{"compound": "Sn3GeO8", "space_group": "Cmmm", "system": "neutral Sn vacancy (site 1 of 2), 48-atom cell", "method": "DFT-PBEsol", "average outward breathing displacement of the defect's nearest neighbours [Å]": 0.072, "maximum host-atom displacement [Å]": 0.177}
{"compound": "C49 HfGe2", "system": "neutral missing germanium atom (8-fold site), 30-atom supercell", "method": "DFT-PBEsol", "average outward breathing displacement of the defect's nearest neighbours [Å]": -0.066, "maximum host-atom displacement [Å]": 0.194}